Simulation summary

crystal & symmetry & system & functional & remark & result & lab value \\
\hline
Fe-Cu compound FeCu3 & P4/mmm, #123 & - & GGA-PBEsol & - & magnetic moment 0.00 μB/atom & - \\
niobium molybdenum nitride (NbMo5N6) & P-3m1, #164 & - & GGA-PBEsol & - & density of states within about 0.4 eV of the Fermi level 0.469 states/eV per atom & - \\
Ca2FeO3Cl & - & sheet, -1% biaxial strain in its plane & GGA-PBE & - & calculated band gap 0.00 eV & - \\
In3GaSe2S2 & P3m1 & +1.5% biaxial strain in the (0001) plane & PBE+D3(BJ) & - & energy relative to the unstrained cell 3.016 meV/atom; mean in-plane stress, positive in tension 1.182 GPa & - \\
Si2CGe & P3m1, #156 & - & PBE+D3 & - & density of states within about 0.2 eV of the Fermi level 0.257 states/eV per atom & - \\
SiPb & I-4m2, #119 & - & r2SCAN meta-GGA & - & formation energy 0.60 eV/atom & - \\
titanium chromium nitride (Ti4Cr3N7) & C2/m, #12 & - & HSE03 & - & largest spin moment on one atom 2.740 μB & - \\
Ti2CN & P4/mmm & at 6 GPa & SevenNet-0 (machine-learned potential) & without LO-TO splitting & highest zone-center phonon 554 cm-1 & - \\
Al2PAs & P-4m2, #115 & +1.5% shear deformation between [001] and [110] & HSE06 hybrid DFT & - & calculated smallest direct gap 2.223 eV & - \\
rubidium scandium iron nitride (RbScFeN2) & P-4m2, #115 & - & GGA-PBE & not the ground state & magnetic moment 0.44 μB/atom & - \\
magnesium osmium hydride (Mg2OsH6) & Fm-3m, #225 & +1.5% (111) biaxial strain & GGA-PBEsol & - & lattice constant a 6.661 Å; density 5.505 g/cm³; mean distance to the nearest neighbour 1.839 Å; shortest distance from Mg to its first shell of neighbours 2.336 Å; longest distance from Mg to its first shell of neighbours 2.373 Å; strain normal to the (111) plane -0.820 % & unstrained Mg2OsH6 (K2PtCl6 type, Fm-3m): a = 6.683 Å (powder, X-ray and neutron diffraction) \\
Pt-Ag-Cu compound Pt2AgCu & Fm-3m, #225 & - & r2SCAN meta-GGA & - & density of states within about 0.2 eV of the Fermi level 0.908 states/eV per atom; mean Fermi velocity 3.146 10⁵ m/s & - \\
AuPt & P4/mmm & - & CHGNet 0.3.0 (machine-learned potential) & - & lowest optical phonon at the zone centre (negative if imaginary) 70.67 cm⁻¹ & - \\
GaBP2 & P-4m2, #115 & -2% (001) biaxial strain & PET-MAD-S 1.6 (machine-learned potential) & - & volume 15.2 Å³/atom & - \\
barium titanium tin oxide (Ba2TiSnO6) & Fm-3m, #225 & - & GGA-PBEsol & - & volume 13.4 Å³/atom & - \\
SnSiO4 & Fmmm & - & HSE06@PBE & - & calculated smallest direct gap 4.028 eV & - \\
Mg3HgS2Se2 & P3m1, #156 & -1% (11-20) biaxial strain & r2SCAN meta-GGA & - & strain normal to the (11-20) plane 1.082 % & - \\
TiNbSi4 & F222 & +1.5% biaxial strain in the (100) plane & MACE-MPA-0 (machine-learned potential) & - & energy relative to the unstrained cell 8.015 meV/atom; mean in-plane stress, positive in tension 5.710 GPa & - \\
GeSiO4 & P21/c & +1.5% uniaxial strain along [001] & GGA-PBEsol & - & volume 8.7 Å³/atom & - \\
In2PSb & R3m & at 4 GPa & GGA-PBE & - & lattice constant a 4.331 Å; lattice constant c 21.40 Å; density 5.480 g/cm³; mean distance to the nearest neighbour 2.595 Å; shortest distance from P to its first shell of neighbours 2.524 Å; longest distance from P to its first shell of neighbours 2.602 Å & - \\
indium antimonide & Pmmn, #59 & ε_[100] = -1.5%, uniaxial & GGA-PBE & - & lattice constant a 5.540 Å; lattice constant b 6.141 Å; lattice constant c 3.311 Å; density 6.974 g/cm³; mean distance to the nearest neighbour 3.071 Å; shortest distance from Sb to its first shell of neighbours 3.071 Å & unstrained InSb (cubic -43m, F-43m): density = 5770 kg/m³ \\
HfZrMo4N6 & C2/m & - & PET-OMat-S (machine-learned potential) & without LO-TO splitting & highest zone-center phonon 644 cm-1 & - \\
tetragonal barium titanate & P4mm, #99 & ε_[100] = +0.5%, uniaxial & r2SCAN meta-GGA & - & electron effective mass 0.67 m_e & unstrained BaTiO3 (P4mm): electron mass = 6.5 m_e \\
gamma′-AlCu3 & - & -1% (001) biaxial strain & rSCAN & - & density of states within about 0.2 eV of the Fermi level 0.302 states/eV per atom & - \\